Computed values

crystal, space group, system, theory, workfunction [eV]
W7Mo, R-3m, (12-32) surface, GGA-PBEsol, 4.35
(10-12) NiAs-type TeZr surface, -, -, r²SCAN, 3.66
(11-23) Al3Ca2Sn surface, R-3m, -, r²SCAN, 3.48
(011) Si4Sm2W3 surface, P2_1/c, -, r²SCAN, 3.40
Pt7CdGe2, I4/mmm, (114) surface, r²SCAN, 5.12
(11-20) Al10CoRh3 surface, P6_3/mmc, spin polarization neglected, r²SCAN, 4.30
(013) AuSc2 surface, Pnma, -, r²SCAN, 3.62
(001) AuLaSi3Sr surface, Fmmm, -, r²SCAN, 2.61